Calculated properties

Calculations on the reaction CO* → C* + O* on Ni/Si-terminated NiSi(111) precovered with 13.0 Si per nm² (1.16 nm² cell) with r2SCAN+rVV10//rev-vdW-DF2 (remark: the same calculation in rev-vdW-DF2 missed its lab check on clean surfaces' barriers; the surface itself rearranges; the clean surface was searched harder than the layer) yield a transition-state energy relative to that on the clean surface, both referenced to the gas phase of 0.57 eV.
Calculations on COOH* dissociation to CO2* + H* on O/Ru(0001) with 11.8 O atoms/nm² (1.02 nm² cell) with RPBE//rev-vdW-DF2 (remark: it binds differently on the clean surface) yield a transition-state energy relative to that on the clean surface, both referenced to the gas phase of 1.34 eV.
Calculations on HCl* → Cl* + H* on N-precovered Rh(111) (6.0 N/nm²) (1.01 nm² cell) with r2SCAN+rVV10//rev-vdW-DF2 (remark: the same calculation in rev-vdW-DF2 missed its lab check on clean surfaces' barriers; the layer has a lower arrangement that the search missed; the layer rearranges into a lower form than its reference; the slab's lower magnetic state isn't used; the clean surface's value is doubtful) yield a transition-state energy relative to that on the clean surface, both referenced to the gas phase of -0.15 eV.
Calculations on the reaction AlH3(N(CH3)3)* → AlH3* + N(CH3)3* on Mo(110) precovered with 10.7 F per nm² (1.12 nm² cell) with RPBE//rev-vdW-DF2 (remark: the layer has a lower arrangement that the search missed; the barrier may be too high, as the path starts above the reactants' lowest state; the layer rearranges into a higher form than its reference, and a lower one may exist; the clean surface was searched harder than the layer; only an estimate, as no saddle converged) yield a transition-state energy relative to that on the clean surface, both referenced to the gas phase of 0.70 eV.
With rev-vdW-DF2, we obtain for HCHO* dissociation to HCO* + H* on F/Ir(111) with 13.6 F atoms/nm² (1.03 nm² cell) (remark: this method missed its lab check on clean surfaces' barriers; the clean surface's value is doubtful) a transition-state energy relative to that on the clean surface, both referenced to the gas phase of -0.23 eV.
With r2SCAN+rVV10//rev-vdW-DF2, we obtain for the reaction cyclo[CCCHCHCH]* → CHCHCCCH* on Co/Si-terminated CoSi(100) precovered with 16.2 Si per nm² (1.17 nm² cell) (remark: the same calculation in rev-vdW-DF2 missed its lab check on clean surfaces' barriers; the barrier may be far too high, as the path may not begin at the reactant's lowest pose; the surface itself rearranges; the layer rearranges into a lower form than its reference; the layer is metastable; the slab's lower magnetic state isn't used) a transition-state energy relative to that on the clean surface, both referenced to the gas phase of 0.43 eV.
With RPBE//rev-vdW-DF2, we obtain for the reaction Ru(chd)(CO)3* → Ru(chd)(CO)2* + CO* on Ru/Si-terminated CsCl-type RuSi(110) precovered with 12.9 Si per nm² (1.7 nm² cell, chd: 1,3-cyclohexadiene) (remark: the clean surface's value is doubtful; it binds differently on the clean surface) a transition-state energy relative to that on the clean surface, both referenced to the gas phase of 1.14 eV.
Calculations on the reaction Mo((CH3)3CN)2(N(CH3)2)2* → Mo((CH3)3CN)2(N(CH3)2)* + N(CH3)2* on Si-terminated tetragonal MoSi2(112) precovered with 15.7 Si per nm² (1.65 nm² cell) with RPBE//rev-vdW-DF2 (remark: the surface itself rearranges; the layer rearranges into a lower form than its reference; the search may have missed a lower arrangement of the layer; the layer is metastable; the clean surface was searched harder than the layer; it binds differently on the clean surface) yield a transition-state energy relative to that on the clean surface, both referenced to the gas phase of -0.14 eV.
Calculations on the fragmentation of adsorbed TiBr4 into adsorbed TiBr3 and one bromine adatom on the Si-terminated (111) face of C54 TiSi2 precovered with chlorine at an areal density of 10.3 atoms/nm² (1.36 nm² cell) with RPBE//rev-vdW-DF2 (remark: the layer has a lower arrangement that the search missed; the saddle has no imaginary mode on a rigid slab; the surface itself rearranges; counts from the reactant's rearranged layer; the top may be too high, as its layer is in a higher form than the reactant's; may include a further rebuilding of the surface; it binds differently on the clean surface) yield a transition-state energy relative to that on the clean surface, both referenced to the gas phase of 1.39 eV.
Calculations on the reaction Al(CH3)2Cl* → Al(CH3)2* + Cl* on Al-terminated θ-CuAl2(001) precovered with 2.2 acac per nm² (1.83 nm² cell, acac: acetylacetonate) with rev-vdW-DF2 (remark: this method missed its lab check on clean surfaces' barriers; the layer has a lower arrangement that the search missed; the saddle has no imaginary mode on a rigid slab; the surface itself rearranges; it binds differently on the clean surface; the clean surface's cell may differ in width) yield a transition-state energy relative to that on the clean surface, both referenced to the gas phase of 0.19 eV.
Calculations on the reaction Ni(acac)2* → Ni(CH3C(O)CC(CH3)O)(acac)* + H* on Al/Ni-terminated NiAl(110) precovered with 21.9 Ni per nm² (1.64 nm² cell, acac: acetylacetonate) with optB88-vdW//rev-vdW-DF2 (remark: the same calculation in rev-vdW-DF2 missed its lab check on clean surfaces' barriers; the surface itself rearranges; the program warned about an electronic state; it binds differently on the clean surface) yield a transition-state energy relative to that on the clean surface, both referenced to the gas phase of -1.75 eV.